DFT results

amorphous SiO2 with 4.1×10¹⁴ OH/cm², reaction O-H* + AlEt3 → O-AlEt2* + C2H6 (AlEt3 = triethylaluminium), supercell area 1.45 nm², p_gas = 10 Pa by transition-state theory on HSE06-D3(BJ)//r2SCAN+rVV10 (remark: not checked against measurements; one patch of a glass that a learned potential made; the slab has a lower form) → log10 of the rate constant of desorption of the gaseous product in s⁻¹ (250 °C) 13.0